Relaxed structures from a DFT study of these cases:
- C on O's site with added H near the interface of amorphous Al2O3 on β-Ga2O3(-201)
- C on O's site near the interface of amorphous Al2O3 on β-Ga2O3(-201)

They can include metastable forms and reference structures, such as a clean host or a free molecule. Learned potentials proposed many of the starting structures, and made any amorphous part.

A periodic cell (Al48CGa60HO161, charge +5), relaxed in r2SCAN:
271
Lattice="10.5862 0 0 0.3246 10.5813 0 0 0 25.3893" pbc="T T T"
Al 0.506 9.904 0.009
Ga 3.732 6.618 0.236
Ga 6.013 8.638 0.16
Ga 9.938 2.22 0.307
Ga 7.861 0.112 0.389
Ga 1.747 4.203 0.386
O 3.422 4.824 0.815
O 5.486 6.91 0.818
O 1.035 2.643 1.038
O 7.658 9.046 1.034
O 9.633 0.445 1.137
O 0.46 5.471 1.062
O 8.43 6.075 1.134
O 4.817 9.931 1.093
O 3.927 1.887 1.226
O 6.22 4.001 1.179
O 6.709 1.405 1.254
O 8.77 3.344 1.298
O 2.643 7.667 1.261
O 10.511 8.474 1.296
O 1.89 10.409 1.286
Ga 6.48 5.836 2.027
Ga 4.371 3.729 2.064
Ga 3.235 9.257 2.138
Ga 2.113 1.575 2.196
Ga 1.06 7.159 2.196
Ga 8.727 8.001 2.184
Ga 5.096 0.758 2.405
Ga 9.378 4.924 2.448
Ga 7.287 2.859 2.478
Ga 10.863 10.091 2.598
O 2.792 3.178 3.158
O 4.957 5.269 3.153
O 9.906 6.695 3.227
O 7.158 7.324 3.154
O 3.347 0.365 3.281
O 5.527 2.486 3.321
O 7.687 4.59 3.344
O 2.068 6.027 3.402
O 4.301 8.183 3.4
O 1.514 8.815 3.374
O 0.655 1.051 3.458
O 10.512 3.9 3.517
O 9.288 9.438 3.466
O 6.467 10.243 3.531
O 8.334 1.754 3.612
Ga 3.784 6.489 3.883
Ga 1.652 4.344 3.98
Ga 6.008 8.506 3.971
Ga 7.809 0.087 4.149
Ga 10.035 2.233 4.107
Ga 3.183 0.525 5.115
Ga 5.36 2.643 5.14
Ga 9.735 6.894 5.074
Ga 7.539 4.761 5.174
Ga 1.369 8.959 5.192
O 9.23 5.232 5.712
O 0.807 7.309 5.739
O 4.859 0.992 5.779
O 7.019 3.098 5.808
O 3.623 6.63 5.811
O 3.029 9.463 5.764
O 2.02 1.717 5.891
O 1.456 4.504 5.862
O 6.392 5.996 5.858
O 8.593 8.075 5.906
O 5.842 8.724 5.871
O 7.625 0.312 6.026
O 9.843 2.391 5.957
O 4.239 3.805 5.997
O 10.778 10.168 5.951
Ga 4.812 5.465 6.815
Ga 0.502 1.128 6.915
Ga 2.581 3.272 6.861
Ga 10.256 4.157 6.912
Ga 1.871 6.247 6.885
Ga 7.043 7.487 6.881
Ga 4.062 8.371 6.902
Ga 9.232 9.58 6.933
Ga 6.213 10.424 6.909
Ga 8.126 2.041 6.96
O 0.851 2.903 7.919
O 3.067 5.04 7.92
O 5.247 7.158 7.91
O 7.453 9.228 7.943
O 9.302 0.766 7.952
O 8.702 3.573 7.989
O 0.346 5.644 7.984
O 2.517 7.768 7.964
O 4.704 9.899 7.984
O 5.855 4.506 8.146
O 1.516 0.093 8.248
O 6.438 1.542 8.233
O 3.529 2.217 8.174
O 8.065 6.458 8.195
O 10.248 8.55 8.223
Ga 5.139 2.913 8.46
Ga 7.567 4.788 8.742
Ga 9.782 6.848 8.733
Ga 1.374 8.965 8.74
Ga 3.228 0.502 8.76
Ga 0.714 3.093 9.741
Ga 2.859 5.237 9.746
Ga 5.079 7.193 9.748
Ga 9.366 0.789 9.774
Ga 7.411 9.136 9.774
Ga 6.468 1.446 10.19
O 2.383 3.557 10.338
O 0.367 1.403 10.411
O 4.552 5.568 10.414
O 6.767 7.561 10.389
O 8.997 9.796 10.39
O 8.17 2.008 10.52
O 5.202 2.802 10.452
O 10.126 4.269 10.525
O 6.219 10.348 10.527
O 7.376 4.796 10.644
O 1.721 6.389 10.622
O 9.583 7.014 10.612
O 3.944 8.392 10.577
O 1.21 9.176 10.629
O 3.317 0.682 10.682
Ga 3.411 2.488 11.477
Ga 8.656 3.631 11.529
Ga 4.686 9.815 11.546
Ga 5.609 4.491 11.64
Ga 10.738 5.784 11.592
Ga 7.798 6.589 11.648
Ga 2.355 7.908 11.617
Ga 10.013 8.779 11.648
Ga 1.269 0.302 11.69
O 1.997 1.832 12.611
O 6.978 3.108 12.644
O 4.054 3.897 12.618
O 8.414 8.222 12.568
O 2.857 9.655 12.625
O 10.463 10.432 12.583
O 9.015 5.477 12.701
O 6.217 5.989 12.698
O 0.604 7.641 12.739
O 1.144 4.672 12.767
O 5.78 1.241 12.857
C 6.873 1.813 12.893
O 9.626 2.693 12.868
O 3.326 6.841 12.9
O 5.661 8.84 12.873
Ga 8.829 1.034 13.202
Ga 2.814 5.136 13.279
Ga 0.78 2.976 13.387
Ga 5.014 7.201 13.425
Ga 7.281 8.738 13.844
H 8.744 3.522 14.188
Al 2.807 9.852 14.385
Al 8.982 5.743 14.481
Al 0.478 7.807 14.526
O 4.415 10.264 14.937
O 8.709 4.036 15.026
O 7.817 7.038 15.026
O 1.303 0.378 15.066
O 9.049 1.008 15.07
O 2.588 5.153 15.119
O 10.594 6.176 15.066
O 2.073 8.379 15.102
O 0.748 3.033 15.22
O 5.226 7.544 15.263
O 9.897 8.909 15.343
O 7.154 9.709 15.367
O 6.264 2.069 15.535
Al 4.738 1.207 15.592
O 3.46 2.42 15.576
O 5.447 4.782 15.719
Al 3.788 4.164 15.928
Al 10.643 10.485 15.943
Al 7.568 0.947 16.116
Al 1.779 1.783 16.124
Al 6.379 6.411 16.053
Al 5.361 9.16 16.218
Al 9.752 2.926 16.269
Al 1.165 5.382 16.293
Al 6.719 3.644 16.528
Al 8.481 8.552 16.567
Al 2.191 8.408 16.911
O 0.051 1.471 17.001
O 8.126 2.528 17.044
O 7.439 5.334 17.006
O 5.154 0.276 17.103
O 10.549 4.325 17.225
O 1.427 6.862 17.286
O 6.662 8.052 17.328
O 3.794 9.009 17.301
O 8.568 10.315 17.294
O 0.894 9.56 17.395
O 3.034 4.333 17.488
O 2.369 1.056 17.67
O 9.322 7.332 17.702
Al 3.708 0.04 18.129
O 5.796 3.581 18.139
Al 8.413 5.923 18.33
Al 0.662 0.492 18.442
Al 4.191 4.102 18.74
Al 0.386 7.431 18.732
Al 8.018 0.365 18.968
Al 10.394 4.104 18.977
O 8.617 4.266 19.148
Al 6.688 8.175 19.174
Al 7.124 3.337 19.362
O 9.624 0.817 19.474
O 6.843 1.595 19.496
O 10.736 5.773 19.562
O 2.158 7.801 19.637
O 4.408 5.541 19.693
O 7.551 6.676 19.699
O 4.985 8.271 19.731
O 4.332 0.305 19.776
O 0.708 2.853 19.776
O 7.77 9.454 19.76
O 1.361 0.036 19.97
O 3.736 2.886 19.978
O 10.372 8.549 19.972
Al 3.675 7.084 20.139
Al 5.202 1.786 20.322
Al 2.147 3.037 20.782
O 6.173 3.718 20.846
Al 0.152 1.206 20.949
Al 1.345 9.024 20.886
Al 4.447 9.56 20.897
Al 9.142 9.328 21.064
Al 5.196 5.274 21.336
Al 0.448 5.779 21.323
Al 8.092 6.37 21.411
O 1.831 4.639 21.601
O 9.371 5.146 21.834
O 4.185 6.784 21.835
O 2.973 9.312 21.85
O 1.704 1.797 21.923
O 10.643 10.197 21.874
O 5.492 1.45 22.025
O 0.975 7.292 22.019
O 8.722 7.88 22.03
O 9.579 2.144 22.145
O 6.52 6.188 22.108
O 5.664 9.243 22.1
O 8.225 10.507 22.229
O 4.422 4.253 22.605
Al 6.261 0.005 22.769
Al 5.753 3.06 22.836
Al 9.021 3.655 22.902
Al 5.571 7.581 22.886
Al 2.805 4.718 23.127
Al 9.317 0.603 23.203
O 7.319 3.678 23.493
Al 3.165 9.36 23.64
Al 1.838 1.682 23.673
Al 1.067 7.304 23.76
Al 8.694 8.153 23.803
O 6.976 7.886 24.049
O 3.151 0.496 24.099
O 2.192 3.372 24.105
O 2.312 6.074 24.18
O 4.348 8.12 24.218
O 0.31 0.98 24.3
O 9.961 6.939 24.266
O 1.576 8.898 24.282
O 5.396 2.4 24.45
O 9.893 4.046 24.402
O 9.465 9.663 24.364
O 6.303 10.461 24.511
O 8.329 1.606 24.609
Al 4.582 0.95 25.153
Al 6.953 2.871 25.208
Al 9.648 5.554 25.303

A periodic cell (Al48CGa60HO161, charge +5), relaxed in r2SCAN:
271
Lattice="10.5862 0 0 0.3246 10.5813 0 0 0 25.3893" pbc="T T T"
Al 0.529 9.918 0.012
Ga 6.027 8.639 0.14
Ga 3.747 6.621 0.238
Ga 9.954 2.227 0.31
Ga 7.88 0.113 0.391
Ga 1.768 4.207 0.391
O 3.44 4.827 0.828
O 5.502 6.912 0.811
O 1.052 2.648 1.043
O 7.674 9.041 1.022
O 9.65 0.448 1.142
O 0.478 5.474 1.063
O 8.446 6.075 1.136
O 4.832 9.932 1.092
O 3.937 1.885 1.241
O 6.234 4.002 1.191
O 6.723 1.401 1.265
O 8.776 3.34 1.303
O 2.657 7.667 1.266
O 10.525 8.474 1.301
O 1.905 10.412 1.295
Ga 6.487 5.836 2.028
Ga 4.382 3.727 2.074
Ga 3.249 9.255 2.141
Ga 2.124 1.575 2.204
Ga 1.072 7.157 2.2
Ga 8.738 7.997 2.181
Ga 5.107 0.754 2.415
Ga 7.297 2.855 2.491
Ga 9.386 4.92 2.45
Ga 10.874 10.086 2.603
O 2.803 3.175 3.171
O 4.969 5.268 3.159
O 9.915 6.688 3.233
O 7.168 7.32 3.151
O 3.357 0.356 3.289
O 5.537 2.481 3.332
O 7.699 4.585 3.353
O 2.076 6.022 3.41
O 4.31 8.177 3.405
O 1.523 8.808 3.38
O 0.665 1.047 3.466
O 10.519 3.895 3.522
O 9.296 9.432 3.468
O 6.476 10.234 3.537
O 8.343 1.749 3.622
Ga 3.792 6.483 3.891
Ga 1.659 4.339 3.989
Ga 6.017 8.497 3.974
Ga 10.044 2.228 4.114
Ga 7.818 0.08 4.153
Ga 3.187 0.51 5.123
Ga 9.742 6.875 5.08
Ga 5.364 2.629 5.15
Ga 7.546 4.749 5.182
Ga 1.375 8.941 5.198
O 9.235 5.215 5.728
O 0.812 7.292 5.75
O 4.864 0.977 5.785
O 7.024 3.086 5.815
O 3.629 6.614 5.819
O 3.034 9.447 5.773
O 2.023 1.702 5.899
O 1.459 4.489 5.872
O 6.395 5.982 5.864
O 8.596 8.053 5.913
O 5.847 8.706 5.875
O 7.627 0.294 6.03
O 9.846 2.377 5.966
O 4.244 3.789 6.011
O 10.782 10.149 5.958
Ga 4.819 5.45 6.826
Ga 0.507 1.111 6.921
Ga 2.582 3.256 6.873
Ga 10.257 4.138 6.929
Ga 1.875 6.226 6.893
Ga 7.047 7.465 6.893
Ga 4.066 8.353 6.909
Ga 9.234 9.556 6.934
Ga 6.216 10.399 6.905
Ga 8.127 2.026 6.963
O 9.3 0.743 7.948
O 0.847 2.884 7.934
O 3.068 5.018 7.928
O 5.25 7.143 7.92
O 7.453 9.207 7.948
O 8.704 3.545 8.016
O 0.351 5.621 8.004
O 2.524 7.744 7.973
O 4.71 9.884 7.992
O 6.452 1.539 8.239
O 3.532 2.194 8.177
O 5.865 4.492 8.155
O 8.067 6.431 8.21
O 10.247 8.526 8.232
O 1.52 0.067 8.251
Ga 5.134 2.905 8.468
Ga 9.782 6.825 8.748
Ga 1.378 8.939 8.742
Ga 3.229 0.483 8.772
Ga 7.573 4.763 8.775
Ga 9.372 0.742 9.759
Ga 0.687 3.073 9.761
Ga 2.845 5.208 9.754
Ga 5.071 7.177 9.759
Ga 7.396 9.108 9.78
Ga 6.475 1.431 10.173
O 2.368 3.527 10.341
O 0.366 1.364 10.399
O 5.202 2.779 10.445
O 4.539 5.548 10.409
O 6.763 7.531 10.397
O 8.992 9.755 10.389
O 6.228 10.335 10.546
O 8.188 1.915 10.623
O 10.1 4.232 10.571
O 1.714 6.36 10.64
O 9.574 6.972 10.634
O 3.948 8.382 10.596
O 1.206 9.135 10.629
O 3.311 0.66 10.695
O 7.364 4.761 10.676
Ga 3.391 2.46 11.493
Ga 5.581 4.481 11.644
Ga 10.734 5.756 11.618
Ga 2.356 7.886 11.627
Ga 10.01 8.711 11.641
Ga 4.694 9.805 11.573
Ga 1.26 0.273 11.684
Ga 8.643 3.661 11.658
Ga 7.775 6.563 11.688
O 10.422 10.38 12.541
O 1.961 1.808 12.62
O 6.894 3.067 12.645
O 4.029 3.881 12.608
O 8.401 8.193 12.576
O 2.829 9.637 12.634
O 6.189 5.981 12.704
Ga 8.67 0.937 12.834
O 1.118 4.628 12.776
O 8.982 5.409 12.752
O 0.591 7.596 12.76
O 5.605 1.259 12.867
C 6.723 1.788 12.854
O 9.583 2.568 12.883
O 3.314 6.82 12.903
O 5.662 8.823 12.895
Ga 2.787 5.113 13.275
Ga 0.719 2.937 13.397
Ga 4.992 7.191 13.451
Ga 7.286 8.684 13.883
Al 2.764 9.869 14.391
Al 8.957 5.603 14.571
Al 0.455 7.764 14.557
H 9.119 1.865 14.703
O 8.903 0.941 14.945
O 4.373 10.303 14.93
O 1.244 0.399 15.056
O 2.607 5.168 15.105
O 10.588 6.132 15.11
O 7.818 7.026 15.062
O 2.048 8.395 15.12
O 0.667 3.063 15.228
O 8.543 4.059 15.315
O 5.209 7.584 15.284
O 6.272 2.093 15.446
O 9.88 8.909 15.351
O 7.119 9.737 15.354
Al 4.721 1.265 15.518
O 3.429 2.46 15.544
O 5.479 4.826 15.611
Al 3.834 4.193 15.903
Al 10.616 10.471 15.987
Al 1.73 1.821 16.097
Al 6.348 6.444 16.074
Al 7.43 0.909 16.16
Al 5.356 9.213 16.207
Al 6.843 3.709 16.341
Al 1.246 5.391 16.346
Al 9.708 3.097 16.404
Al 8.485 8.524 16.587
Al 2.205 8.452 16.929
O 10.57 1.494 16.966
O 5.185 0.355 17.052
O 8.076 2.463 17.135
O 7.291 5.422 17.15
O 10.643 4.356 17.315
O 1.45 6.903 17.305
O 6.676 8.13 17.34
O 3.802 9.095 17.303
O 8.617 10.314 17.257
O 3.032 4.415 17.445
O 0.9 9.598 17.405
O 2.346 1.119 17.647
O 9.338 7.334 17.725
O 5.742 3.539 17.985
Al 3.728 0.142 18.11
Al 0.664 0.54 18.439
Al 8.384 5.968 18.37
Al 4.206 4.13 18.69
Al 0.409 7.447 18.756
Al 8.056 0.394 18.944
Al 7.125 3.315 19.145
Al 10.409 4.159 19.051
O 8.629 4.297 19.119
Al 6.699 8.227 19.184
O 9.652 0.85 19.466
O 6.858 1.592 19.457
O 4.426 5.579 19.643
O 10.762 5.816 19.613
O 2.18 7.837 19.641
O 7.562 6.738 19.735
O 4.996 8.319 19.727
O 4.362 0.378 19.758
O 0.707 2.88 19.814
O 7.808 9.49 19.751
O 3.725 2.93 19.942
O 1.384 0.078 19.96
O 10.398 8.583 19.976
Al 3.7 7.115 20.13
Al 5.252 1.885 20.312
O 6.157 3.715 20.68
Al 2.17 3.065 20.789
Al 1.372 9.066 20.879
Al 4.465 9.625 20.874
Al 0.175 1.24 20.952
Al 9.163 9.35 21.064
Al 5.229 5.258 21.274
Al 0.47 5.81 21.365
Al 8.108 6.388 21.426
O 1.848 4.662 21.619
O 9.388 5.162 21.847
O 4.208 6.777 21.817
O 2.999 9.348 21.84
O 1.733 1.82 21.93
O 10.667 10.226 21.871
O 5.518 1.482 22.02
O 1.004 7.324 22.039
O 8.75 7.898 22.034
O 6.533 6.168 22.103
O 5.678 9.263 22.083
O 9.6 2.159 22.155
O 8.246 10.518 22.236
O 4.449 4.245 22.566
Al 6.277 0.021 22.759
Al 5.745 3.054 22.883
Al 9.027 3.666 22.901
Al 5.583 7.584 22.86
Al 2.844 4.738 23.123
Al 9.339 0.617 23.203
O 7.321 3.674 23.485
Al 3.191 9.378 23.63
Al 1.86 1.701 23.677
Al 1.097 7.325 23.777
Al 8.715 8.167 23.804
O 6.994 7.891 24.03
O 3.17 0.511 24.104
O 2.224 3.393 24.109
O 2.349 6.092 24.185
O 4.372 8.134 24.205
O 0.331 0.997 24.307
O 9.986 6.954 24.273
O 1.606 8.919 24.29
O 9.894 4.053 24.407
O 9.491 9.675 24.366
O 5.403 2.407 24.485
O 6.317 10.47 24.505
O 8.343 1.613 24.618
Al 4.596 0.944 25.17
Al 6.976 2.871 25.226
Al 9.667 5.565 25.304

A periodic cell (Al48CGa60HO161, charge +4, net moment 1 μB), relaxed in r2SCAN:
271
Lattice="10.5862 0 0 0.3246 10.5813 0 0 0 25.3893" pbc="T T T"
Al 0.507 9.895 0.006
Ga 6.009 8.629 0.15
Ga 3.728 6.612 0.236
Ga 9.93 2.209 0.297
Ga 7.851 0.107 0.382
Ga 1.741 4.198 0.382
O 3.413 4.821 0.815
O 5.481 6.903 0.812
O 1.021 2.639 1.03
O 7.654 9.039 1.024
O 9.624 0.44 1.131
O 0.457 5.467 1.053
O 8.428 6.065 1.117
O 4.813 9.927 1.083
O 3.918 1.886 1.217
O 8.715 3.331 1.242
O 6.2 4.003 1.18
O 6.697 1.395 1.251
O 2.635 7.666 1.25
O 10.505 8.47 1.286
O 1.882 10.407 1.278
Ga 6.461 5.829 2.029
Ga 4.359 3.724 2.062
Ga 3.226 9.255 2.132
Ga 2.101 1.573 2.188
Ga 1.051 7.161 2.191
Ga 8.717 7.998 2.177
Ga 5.081 0.753 2.405
Ga 9.355 4.931 2.44
Ga 7.264 2.852 2.479
Ga 10.849 10.091 2.593
O 2.77 3.178 3.148
O 7.146 7.318 3.143
O 4.94 5.267 3.151
O 9.888 6.695 3.217
O 3.33 0.365 3.268
O 5.506 2.484 3.314
O 7.672 4.586 3.332
O 0.64 1.052 3.45
O 2.054 6.024 3.386
O 4.293 8.179 3.382
O 1.5 8.814 3.364
O 10.491 3.891 3.483
O 9.273 9.433 3.455
O 6.458 10.236 3.517
O 8.324 1.747 3.592
Ga 3.767 6.49 3.882
Ga 1.627 4.345 3.971
Ga 5.996 8.501 3.969
Ga 7.796 0.084 4.148
Ga 10.018 2.232 4.107
Ga 3.148 0.543 5.104
Ga 5.324 2.657 5.135
Ga 9.699 6.905 5.067
Ga 7.509 4.77 5.168
Ga 1.335 8.973 5.184
O 9.202 5.239 5.694
O 0.774 7.319 5.716
O 2.998 9.477 5.742
O 4.827 1.003 5.758
O 6.989 3.105 5.787
O 1.413 4.522 5.846
O 6.364 6.007 5.847
O 3.598 6.646 5.795
O 1.98 1.735 5.877
O 9.805 2.406 5.948
O 8.557 8.08 5.9
O 5.818 8.732 5.858
O 10.733 10.178 5.926
O 7.596 0.315 6.014
O 4.198 3.83 5.968
Ga 2.54 3.297 6.848
Ga 4.781 5.477 6.809
Ga 0.455 1.142 6.902
Ga 10.212 4.179 6.92
Ga 1.827 6.265 6.873
Ga 7.015 7.491 6.889
Ga 4.03 8.383 6.881
Ga 9.2 9.583 6.934
Ga 6.185 10.433 6.894
Ga 8.083 2.053 6.962
O 9.269 0.775 7.938
O 0.81 2.928 7.913
O 3.028 5.063 7.896
O 5.225 7.176 7.891
O 2.477 7.783 7.931
O 7.424 9.235 7.942
O 8.661 3.591 7.986
O 0.303 5.669 7.989
O 4.664 9.916 7.954
O 3.491 2.243 8.149
O 5.82 4.519 8.147
O 1.454 0.098 8.216
O 6.414 1.559 8.203
O 8.026 6.461 8.222
O 10.205 8.554 8.231
Ga 5.104 2.923 8.462
Ga 3.167 0.521 8.7
Ga 1.34 8.966 8.744
Ga 7.529 4.79 8.784
Ga 9.736 6.861 8.783
Ga 0.666 3.144 9.738
Ga 2.791 5.296 9.716
Ga 5.056 7.243 9.727
Ga 9.355 0.81 9.76
Ga 7.385 9.165 9.779
Ga 6.461 1.473 10.165
O 2.343 3.611 10.319
O 0.337 1.451 10.415
O 4.493 5.624 10.373
O 6.734 7.591 10.422
O 8.963 9.846 10.42
O 8.164 2.042 10.496
O 5.168 2.807 10.464
O 10.081 4.328 10.539
O 3.846 8.416 10.476
O 6.162 10.384 10.505
O 3.204 0.71 10.624
O 1.653 6.431 10.609
O 1.167 9.195 10.619
O 7.315 4.758 10.7
O 9.513 7.073 10.674
Ga 3.378 2.545 11.446
Ga 4.552 9.843 11.433
Ga 8.635 3.631 11.537
Ga 1.304 0.337 11.639
Ga 5.545 4.597 11.573
Ga 10.695 5.831 11.637
Ga 2.315 7.928 11.611
Ga 9.97 8.82 11.689
Ga 7.763 6.723 11.792
O 2.018 1.868 12.616
O 4.072 3.938 12.603
O 8.298 8.431 12.644
O 2.82 9.675 12.611
O 10.579 10.427 12.607
O 6.993 2.842 12.71
O 6.197 6.018 12.715
O 1.173 4.73 12.767
O 8.992 5.556 12.769
O 0.568 7.648 12.751
O 5.482 8.899 12.776
O 9.695 2.774 12.883
O 3.347 6.894 12.882
O 6.222 0.777 13.017
C 7.189 1.614 12.96
Ga 9.09 1.063 13.273
Ga 2.847 5.195 13.279
Ga 0.851 3.045 13.415
Ga 5.042 7.254 13.467
Ga 7.057 9.502 13.481
H 8.769 3.527 14.223
Al 2.82 9.855 14.378
Al 0.524 7.786 14.542
Al 9.039 5.735 14.563
O 4.439 10.258 14.942
O 1.321 0.354 15.112
O 9.125 1.043 15.14
O 8.732 4.017 15.074
O 2.632 5.145 15.116
O 10.678 6.145 15.084
O 2.123 8.364 15.104
O 7.949 6.946 15.244
O 0.784 3.022 15.251
O 5.26 7.518 15.287
O 7.162 9.737 15.312
O 9.964 8.892 15.35
O 6.288 2.039 15.54
Al 4.76 1.186 15.635
O 3.486 2.398 15.598
O 5.478 4.744 15.712
Al 3.82 4.144 15.917
Al 10.656 10.446 16.021
Al 7.579 0.89 16.119
Al 6.424 6.377 16.072
Al 1.804 1.761 16.15
Al 5.419 9.127 16.221
Al 9.766 2.878 16.292
Al 1.225 5.343 16.327
Al 8.491 8.414 16.42
Al 6.719 3.602 16.545
Al 2.237 8.386 16.913
O 5.197 0.248 17.122
O 0.097 1.457 17.052
O 8.129 2.491 17.091
O 7.369 5.272 17.127
O 10.566 4.299 17.243
O 1.473 6.843 17.3
O 6.679 8.056 17.326
O 3.836 8.987 17.308
O 8.625 10.261 17.26
O 0.941 9.526 17.437
O 3.029 4.324 17.473
O 2.416 1.031 17.692
O 9.353 7.284 17.703
Al 3.752 0.007 18.14
O 5.761 3.482 18.137
Al 8.434 5.896 18.351
Al 0.712 0.469 18.47
Al 4.182 4.071 18.734
Al 0.393 7.422 18.713
Al 8.058 0.331 18.932
Al 10.415 4.085 18.99
O 8.644 4.242 19.184
Al 6.726 8.169 19.157
Al 7.15 3.295 19.325
O 9.654 0.778 19.482
O 6.884 1.556 19.503
O 0.184 5.756 19.565
O 2.194 7.79 19.65
O 4.428 5.517 19.677
O 7.578 6.672 19.709
O 5.02 8.258 19.732
O 4.363 0.295 19.787
O 0.725 2.832 19.793
O 7.802 9.441 19.756
O 1.395 0.022 20
O 3.74 2.87 19.989
O 10.4 8.528 19.979
Al 3.71 7.067 20.126
Al 5.237 1.785 20.317
Al 2.161 3.02 20.798
O 6.187 3.686 20.819
Al 1.372 8.998 20.891
Al 4.471 9.544 20.898
Al 0.17 1.187 20.958
Al 9.165 9.32 21.056
Al 5.223 5.247 21.319
Al 0.474 5.773 21.32
Al 8.114 6.361 21.411
O 1.85 4.627 21.61
O 9.397 5.143 21.839
O 4.211 6.761 21.824
O 1.715 1.785 21.939
O 3 9.297 21.859
O 10.659 10.181 21.883
O 5.51 1.441 22.028
O 0.998 7.284 22.023
O 8.739 7.874 22.029
O 9.593 2.131 22.144
O 6.542 6.162 22.105
O 5.686 9.226 22.101
O 8.24 10.491 22.229
O 4.446 4.237 22.601
Al 5.776 3.045 22.842
Al 6.602 10.574 22.764
Al 9.04 3.648 22.892
Al 5.588 7.561 22.878
Al 2.831 4.708 23.128
Al 9.325 0.589 23.201
O 7.34 3.676 23.489
Al 3.18 9.356 23.643
Al 1.849 1.674 23.686
Al 1.081 7.299 23.762
Al 8.704 8.145 23.798
O 6.988 7.867 24.048
O 3.166 0.491 24.103
O 2.21 3.365 24.109
O 2.329 6.069 24.175
O 4.362 8.111 24.212
O 0.318 0.971 24.302
O 9.973 6.932 24.261
O 1.588 8.893 24.282
O 9.911 4.036 24.395
O 9.475 9.651 24.362
O 5.424 2.397 24.457
O 6.313 10.45 24.507
O 8.332 1.587 24.595
Al 4.601 0.95 25.156
Al 6.985 2.882 25.221
Al 9.651 5.545 25.292
